First-principles data

1. PdAuSn2 in P-3m1, -1% uniaxial strain along [0001]: CHGNet 0.3.0 (machine-learned potential) E(ε) − E(0) 0.232 meV atom⁻¹, σ (uniaxial, tension positive) -0.358 GPa
2. carborundum (SiC) in Imm2, -3% (001) biaxial strain: GFN1-xTB (tight binding) E(ε) − E(0) 21.09 meV atom⁻¹, average of the two in-plane principal stresses (tension taken as positive) -9.951 GPa